crystal; space group; case; theory; remark; result
triclinic Y4Al4O11; P1; -; r²SCAN; -; "phononic thermal conductivity κ_ph parallel to the crystallographic a axis at 300 K from the BTE at the r2SCAN level 9.28 W m-1 K-1; phonon thermal conductivity along b at 300 K from r²SCAN Boltzmann transport calculations 7.57 W m-1 K-1; κ_L along c at 300 K (r2SCAN-BTE) 10.41 W m-1 K-1; κ-weighted median phonon MFP (r2SCAN, BTE, 300 K) 97.9 nm; κ_L (avg., isotopically pure, 300 K, r2SCAN-BTE) 9.09 W m-1 K-1; relative weight of four-phonon processes in the scattering of heat-conducting phonons at 300 K (r2SCAN Boltzmann transport) 3.0 %"
rhombohedral copper scandium oxide; -; -; r2SCAN+U; -; net magnetization 0.0 μB per atom
orthorhombic Ti4ZnN2; Cmcm; -; r2SCAN+DMFT at 600 K with no U on the anions, paramagnetic, from the conductivity under 0.5 eV; -; effective plasma frequency ω_p from the DMFT optical spectral weight below 0.5 eV 3.57 eV
CsCl-type ScMg (110) surface; -; -; r²SCAN; -; E_surf 1.2 J/m^2
monoclinic Cu2SiSe3; Cc; -; r2SCAN+rVV10; -; cell volume per atom 20 Å³/atom
cubic GaCr4S8; F-43m; -; HSE06; -; computed bandgap 0.0 eV
tetragonal Ce3ZrO8; P4/mmm; -; HSE06; -; E_f -3.5 eV/atom
hexagonal TaFeB (11-21) surface; P-62m; -; r²SCAN; -; E_surf 3.3 J/m^2
orthorhombic AgSbS; Pnma; -; HSE06; -; computed bandgap 0.8 eV
rhombohedral Rh3In2S2; R-3m; -; r²SCAN; -; "clean-limit λ_L (r2SCAN, SOC-corrected where applicable) 78 nm; ξ_clean (r²SCAN, incl. spin-orbit coupling correction, if any) 648 nm; λ⟨ω²⟩ 157.3 meV²; logarithmic average phonon frequency ω_log in r2SCAN, including any spin-orbit correction 14.4 meV"
hexagonal Ta2GeC; P63/mmc; -; r²SCAN; -; net magnetization 0.0 μB per atom
CuTi2O2(PO4)2; P21/c; -; r2SCAN+U; the magnetic order is undecided; "highest magnetic moment on any atom 0.74 Bohr magnetons; volume magnetization μ_0M 0.07 T; lowest energy among non-FM spin configurations, referenced to FM 0.0 meV per magnetic atom"
Sc5OsZn4; P4/mmm; (110) surface; r²SCAN; -; E_surf 1.6 J/m^2
BaGe2P2; P42mc; -; HSE06; -; computed E_g (direct) 1.30 eV
hexagonal Sm3MnAlS7 (21-31) surface; P63; -; r²SCAN; -; E_surf 0.8 J/m^2
monoclinic Ba2SrUO6; P21/c; -; HSE06; -; computed bandgap 4.2 eV
tetragonal Ag2FeSnTe4; I-42m; -; r²SCAN; without scattering by spins; "phononic thermal conductivity κ_ph parallel to the crystallographic a axis at 300 K from the BTE at the r2SCAN level 2.35 W m-1 K-1; phonon thermal conductivity along b at 300 K from r²SCAN Boltzmann transport calculations 2.35 W m-1 K-1; κ_L along c at 300 K (r2SCAN-BTE) 1.75 W m-1 K-1; κ_L (avg., isotopically pure, 300 K, r2SCAN-BTE) 2.16 W m-1 K-1; max. principal κ_L (300 K, BTE, r2SCAN) 2.35 W m-1 K-1"
RaW3O10; P21/c; -; r2SCANh; -; "computed E_g (direct) 4.17 eV; computed E_gap with SO coupling 4.11 eV; density 7.71 g cm⁻³; decomposition energy (negative if stable) 6 meV per atom"
tetragonal CaInP; P4/nmm; -; r2SCAN+rVV10; -; computed bandgap 0.0 eV
tetragonal ordered CuIn0.5Al0.5Te2; I-4; -; Boltzmann equation in r2SCAN; -; "off-diagonal share of the lattice thermal conductivity at 300 K from r2SCAN Boltzmann transport 0.96 %; highest-to-lowest directional ratio of lattice thermal conductivity κ_l at 300 K obtained by solving the BTE with r2SCAN force constants 1.07; smallest eigenvalue of the κ_L tensor at 300 K (r2SCAN-BTE) 7.12 W m-1 K-1; average frequency-normalised phonon linewidth at 300 K (Boltzmann transport, r2SCAN) 1.24 %; lattice thermal conductivity (κ_xx + κ_yy + κ_zz)/3 at 300 K in r2SCAN 7.46 W m-1 K-1"
CsCl-type YAg; -; -; phonons alone in r2SCAN, at 300 K; -; r2SCAN electron mean free path at 300 K 7.1 nm
monoclinic Sr5W3O14; Cc; -; HSE06; -; "computed E_g (direct) 4.16 eV; computed E_gap with SO coupling 3.93 eV; density 6.37 g cm⁻³; decomposition energy (negative if stable) 56 meV per atom"
rhombohedral NdMo6S8; R-3; -; r2SCAN+rVV10, from the Fermi surface; -; average plasma frequency 1.49 eV
AgRuO4; I41/a; u: 1.3, j: 0.2, bands: r2scan, kelvin: 600; r2SCAN+DMFT on the frontier bands at 600 K with U = 1.3 eV and J = 0.2 eV; -; instantaneous local magnetic moment along one axis from DMFT on the frontier bands 0.96 Bohr magnetons